Computed values

We ran r²SCAN on BiTeO4 (C2) and found that its rms displacement along one axis at 298 K (Bi) is 0.088 Å, its rms displacement along one axis at 298 K (Te) is 0.080 Å and its rms displacement along one axis at 298 K (O) is 0.096 Å.

We ran PBEsol with spin–orbit coupling on half-Heusler BiMgNi and found that its superconducting temperature at other mu star (0.10) is 0.00 K and its superconducting temperature at other mu star (0.16) is 0.00 K.

When AuLa3Se7Si (P63) is calculated with r²SCAN and r²SCAN+rVV10, the highest polar longitudinal frequency is 445 cm-1.

We ran r²SCAN+rVV10 on Ba6SeTe5 (C2/m) (evaluated at temperature T = 300 K) and found that its lattice thermal conductivity (a) is 5.0 W/(m K), its lattice thermal conductivity (b) is 4.4 W/(m K) and its lattice thermal conductivity (c) is 5.0 W/(m K).

We ran r²SCAN on MgP4Si2Zn (I-4) (evaluated at temperature T = 600 K) and found that its lattice thermal conductivity within one 100 nm grain (a) is 4.4 W/(m K), its lattice thermal conductivity within one 100 nm grain (b) is 4.4 W/(m K) and its lattice thermal conductivity within one 100 nm grain (c) is 4.1 W/(m K).

We ran r²SCAN on CaSnO3 (Cmcm) and found that its band edge's slope at 300 K (valence edge at a fixed lattice) is 0.52 meV/K, its band edge's zero point shift (valence edge at a fixed lattice) is 345 meV and its band edge's shift at 300 K (valence edge at a fixed lattice) is 428 meV.

We ran r²SCAN on Fe5Si3 (iron silicide) (P63/mcm) (remark: has imaginary modes) and found that its most imaginary phonon frequency is -164 cm-1 and its highest phonon frequency is 476 cm-1.

We ran r²SCAN on BLa3O9W (P63) and found that its electron Frohlich coupling is 6.25 and its mean longitudinal polar phonon is 59 meV.

When KS4SiYb (P21) (evaluated at temperature T = 600 K) is calculated with r²SCAN, the median speed (heat carriers along the worst direction) is 1.4 km/s and the median lifetime (heat carriers along the worst direction) is 8.5 ps.

We ran r²SCAN on AlO3Si (P-31m) and found that its nearest neighbours (Si–O) is 1.66 Å and its nearest neighbours (Al–O) is 1.89 Å.

We ran r²SCAN on MgBe2P2 (magnesium beryllium phosphide) (P-3m1) and found that its mean longitudinal polar phonon is 50 meV.

We ran r²SCAN with spin–orbit coupling on negative charge carriers (e⁻) in InGa3Sb4 (indium gallium antimonide) (P-43m) (remark: The undoped crystal's own electrons and holes change the coefficient by 10 μV/K or more up to 10¹⁸ per cm³ at 600 K and up to 10¹⁹ at 900 K, and the second set's often at heavier doping and lower temperature too. Those values hang on the gap, and on giving electrons and holes the same relaxation time. r2SCAN can close a real gap) and found that its Seebeck coefficient at 600 K (doping 1e+18 per cm³) is -108 μV/K, its Seebeck coefficient at 600 K (doping 1e+19 per cm³) is -166 μV/K and its Seebeck coefficient at 600 K (doping 1e+20 per cm³) is -128 μV/K.

We ran r²SCAN on Cu2In2S3Te (C2) and found that its highest phonon frequency is 322 cm-1, its highest longitudinal phonon frequency at gamma is 322 cm-1, its mean phonon frequency is 167 cm-1, its Debye temperature of the mean phonon frequency is 321 K, its widest phonon gap is 55 cm-1 and its zero point energy is 31.1 meV/atom.

When OPSbSr4 (I4mm) is calculated with r²SCAN+rVV10, the highest phonon frequency is 434 cm-1, the highest longitudinal phonon frequency at gamma is 379 cm-1, the mean phonon frequency is 152 cm-1, the Debye temperature of the mean phonon frequency is 291 K, the widest phonon gap is 20 cm-1 and the zero point energy is 28.2 meV/atom.

We ran r²SCAN+U and HSE06 on Rb8Fe2O7 (P21/c) and found that its static dielectric constant is 8.5.

We ran r²SCAN with spin–orbit coupling on Ag2BeSnS4 (silver beryllium tin sulfide) (I-4) and found that its undoped carriers of each sign (900 K) is 1.7e+16 per cm³.